Computed values

(001) Bi$_4$CoAl$_7$O$_{18}$ surface (space group P2), Bi (out of BiAl) termination above 2 O, Al (out of BiAl), O, O and CoAlO, from the bulk band edges by r2SCAN+U => IP 5.63 eV
Al$_2$(HPO$_3$)$_3$ (aluminum phosphite) (space group P6$_3$/m), (11$\bar{2}$2) surface, H termination above 2 O (out of PO$_3$), Al$_2$HPO$_2$ (out of Al$_2$HP$_2$O$_2$), O, P (out of Al$_2$HP$_2$O$_2$), PO (out of PO$_3$), H and 2 O, from the bulk band edges by r2SCAN => IP 7.56 eV
(010) Rb$_8$ZrMo$_6$O$_{24}$ surface (space group C2/m), 2 O termination above Rb$_2$O$_2$, from the bulk band edges by HSE06 => IP 8.01 eV
(11$\bar{2}$0) Co$_2$Sn$_3$Te$_3$ surface (space group R$\bar{3}$), Te termination above Sn$_3$Te$_2$, from the bulk band edges by HSE06 => IP 4.85 eV
SrVO3 (space group P21/m), (11-1) surface, ending in O over 2 O, from the bulk band edges by HSE06 => IP 5.15 eV
(110) cubic magnesium phosphide surface, Mg$_2$P termination above Mg$_2$P$_2$, from the bulk band edges by HSE06 => IP 5.34 eV
(106) β-tellurium dioxide surface, O (out of TeO) termination above TeO (out of TeO$_2$), O, O (out of TeO$_2$), Te (out of TeO) and TeO, from the bulk band edges by r2SCAN+rVV10 => IP 6.15 eV
MgCd4Se5 (space group R3m), (01-120) surface, ending in MgCd4Se5 over MgCd4Se5, from the bulk band edges by r2SCAN+rVV10 => IP 6.00 eV
AlAsO$_4$ (aluminum arsenate) (space group I$\bar{4}$), (112) surface, a half-occupied layer of O termination above 2 O and AlAs, from the bulk band edges by r2SCAN => IP 9.97 eV
(101) ordered Mg$_{0.5}$Hg$_{0.25}$Cd$_{0.25}$Se surface (space group I$\bar{4}$2m), a half-occupied layer of Hg termination above Se, from the bulk band edges by r2SCAN+rVV10 => IP 6.23 eV
(011) ordered Sn$_{0.25}$Ge$_{0.75}$O$_2$ surface (space group Immm), 2 O termination above 2 Ge, from the bulk band edges by r2SCAN => IP 8.48 eV
(110) ordered Mg$_{0.5}$Hg$_{0.25}$Zn$_{0.25}$Se surface (space group I$\bar{4}$2m), Se termination above 2 Mg, from the bulk band edges by r2SCAN+rVV10 => IP 5.96 eV
Ni$_2$V$_2$O$_7$ (nickel pyrovanadate) (space group P2$_1$/c), (010) surface, O (out of Ni$_2$O$_5$) termination above V, O, Ni$_2$O$_4$ (out of Ni$_2$O$_5$) and O, from the bulk band edges by HSE06 => IP 8.85 eV
(001) SrYCuSe$_2$S surface (space group Cmcm), a half-occupied layer of SrCuS termination above Se, from the bulk band edges by HSE06 => IP 5.21 eV
(02$\bar{2}$1) ordered Sr$_{3.5}$Ca$_{0.5}$PtO$_6$ surface (space group R32), O (out of Sr$_2$O$_2$) termination above O and Sr, from the bulk band edges by HSE06 => IP 5.25 eV
(10$\bar{1}$4) CaNi(CO$_3$)$_2$ surface (space group R$\bar{3}$), O termination above O and C, from the bulk band edges by HSE06 => IP 7.44 eV